Within r2SCAN+rVV10, one Sb atom on free-standing monolayer h-BN with a single N vacancy (remark: not checked against measurements) is found to have an Eb(top→bottom) through the sheet, referenced to the landing site of 6.63 eV and a through-layer migration barrier for an atom landing on the lower face, relative to its landing site of 6.63 eV.
Within rev-vdW-DF2, CH3CHCH adsorbed on Si-terminated tetragonal WSi2(112) is found to have a shortest adsorbate-to-substrate C–Si bond distance of 1.86 Å, a C-H bond length of the adsorbed species of 1.10 Å and a longest intra-adsorbate C-C bond length of 1.49 Å.
the N2H4* → 2 NH2* step on Rh(111) bearing an adlayer of 3.0 CH2CHCH2/nm² (slab cell with a surface area of 1.01 nm²) was studied in optB88-vdW//rev-vdW-DF2 (remark: not checked against measurements), where its reaction energy for separately adsorbed reactants and products equals -1.40 eV.
Within r²SCAN, an O atom (bonded to 2 In and 2 Zn; 2.58 Å from the defect) at an O vacancy holding two H (charge 0; as two H on metals; the missing O was bonded to 2 In and 2 Zn; nearest metals In at 2.0 Å, Zn at 2.2 Å, In at 2.3 Å, Zn at 2.5 Å and Zn at 3.5 Å) in amorphous InGaZnO4 of low density (5.53 g/cm³) (remark: such values missed their lab check; a learned potential made the glass) is found to have a NQCC C_Q for ¹⁷O of 1.90 MHz and an EFG tensor asymmetry of 0.27.
The reaction BH* → B* + H* (decomposition of an adsorbed fragment; the group's H moves to a surface Si atom that is bonded to its site) bridging neighbouring atoms of two dimers in one row (Si and Si) on otherwise clean Si(001)-2×1 (2.36 nm² cell) was studied in transition-state theory on HSE06-D3(BJ)//r2SCAN+rVV10 (remark: r2SCAN+rVV10 missed its lab check on barriers; a higher saddle may lie on the way; a spin crossing wasn't calculated; a state with two lone dangling bonds may have a lower, spin-polarized form; its electronic state is in doubt; the surface rearranged as it relaxed), where its log10 k (k in s⁻¹) at 400 °C equals -2.2, its log10 k (k in s⁻¹) at 600 °C equals 1.5, its log10 k (k in s⁻¹) at 800 °C equals 3.8 and its log10 k (k in s⁻¹) at 1000 °C equals 5.4.
a layer of adsorbed Br atoms on Si-terminated ZrSi2(021) (c < a < b setting) (slab cell with a surface area of 0.92 nm²) was studied in harmonic free energies on rev-vdW-DF2 (remark: not checked against measurements; rough, and ignores reactions; a lower bound, as no denser layer was counted), where its steady coverage at thermodynamic equilibrium under 10 Pa Br2 at 200 °C equals 9.8 per nm², its steady coverage at thermodynamic equilibrium under 10 Pa Br2 at 300 °C equals 9.8 per nm² and its steady coverage at thermodynamic equilibrium under 10 Pa Br2 at 400 °C equals 9.8 per nm².
Within r²SCAN, missing O atom with F added, near the boundary of amorphous Al2O3 on amorphous InGaZnO4 (a-Al2O3 side of interface 2, d = 0.4 Å) (remark: one site in one model; includes a wider rearrangement of the stack; an unsure charge correction; a lower structure may be missing; not checked against measurements) is found to have an Eb(F) referenced to F interstitial 4.2 Å inside a-Al2O3, bound > 0, EF = EV of a-InGaZnO4 of 1.37 eV, a F dissociation energy to interstitial F 4.2 Å into a-Al2O3, EF at mid-gap of a-InGaZnO4 of 1.37 eV and a binding energy relative to interstitial F 4.2 Å into amorphous Al2O3, bound positive, Fermi level at the amorphous InGaZnO4 conduction band edge of 1.37 eV.
Within transition-state theory on HSE06-D3(BJ)//r2SCAN+rVV10, the etch step (*GeH)(*Si)2SiF + HF(g) → (*Si)2SiF2 + *GeH2 (HF breaking the Si-Ge dimer bond) on H-covered Si0.5Ge0.5(100) surface (2×1, 1 H on each dimer atom) (reactant geometry at Si: r(Si–F) = 1.62, r(Si–Si) = 2.35 and 2.36, r(Si–Ge) = 2.46 Å, scissile bond 2.46 Å, A_cell = 1.22 nm²) (remark: r2SCAN+rVV10 missed its lab check on barriers; one random arrangement of the alloy) is found to have a log₁₀ of the barrier-crossing rate (s⁻¹ per free site) from the gas phase at 25 °C and 1 Torr of -15.5, a log₁₀ of the barrier-crossing rate (s⁻¹ per free site) from the gas phase at 250 °C and 1 Torr of -7.5, a log₁₀ of the barrier-crossing rate (s⁻¹ per free site) from the gas phase at 600 °C and 1 Torr of -3.1, a log10 of the forward rate constant (s⁻¹) at 25 °C, starting from the adsorbed reactant of -11.0, a log10 of the forward rate constant (s⁻¹) at 250 °C, starting from the adsorbed reactant of -0.8 and a log10 of the forward rate constant (s⁻¹) at 600 °C, starting from the adsorbed reactant of 4.6.